Calculated properties

r2SCAN+rVV10 predicts that a slab model of the orthorhombic Pca21 Hf0.5Zr0.5O2 (111) surface (free-standing, 3 cation layers) (P_s along c, interleaved Hf and Zr atomic layers, H⁺(ads) on the negative surface and OH⁻(ads) on the positive, 1 each per 45 Å² cell) (remark: not checked against measurements) has an effective coordination number in cation layer 1, counted from the positively polarized surface of 6.0, an effective coordination number in cation layer 2, counted from the positively polarized surface of 6.7 and an effective coordination number in cation layer 3, counted from the positively polarized surface of 5.9.
r2SCAN+rVV10 gives a slab model of the orthorhombic Pbcn HfO2 (001) surface (free-standing, 2 cation layers) (indices in the a, b, c = 4.9, 5.7, 5.2 Å setting, adsorbate-free) (remark: not checked against measurements; the film left that phase as it relaxed, and what it became depends on the search) a layer-resolved ECoN averaged over both slab faces, cation layer 1 from the surface of 4.9.
r2SCAN+rVV10 gives a slab model of the orthorhombic Pca21 ZrO2 (101) surface (free-standing, 8 cation layers) (polar axis: c, positive face: 1 × (O → N) per cell, negative face: 1 × (O → F) per cell, cell area: 37 Å²) (remark: not checked against measurements) an effective coordination number in cation layer 1, counted from the positively polarized surface of 5.2, an effective coordination number in cation layer 2, counted from the positively polarized surface of 6.4, an effective coordination number in cation layer 3, counted from the positively polarized surface of 6.8, an effective coordination number in cation layer 4, counted from the positively polarized surface of 6.8, an effective coordination number in cation layer 5, counted from the positively polarized surface of 6.6 and an effective coordination number in cation layer 6, counted from the positively polarized surface of 6.7.
r2SCAN+rVV10 gives a suspended 4-cation-layer-thick TiO2 membrane cut parallel to the (101) plane of anatase (I41/amd) (2×1 in-plane cell, uptake of 2 HF per face per 39 Å²) (remark: not checked against measurements) a layer-resolved ECoN averaged over both slab faces, cation layer 1 from the surface of 5.8 and a layer-resolved ECoN averaged over both slab faces, cation layer 2 from the surface of 5.9.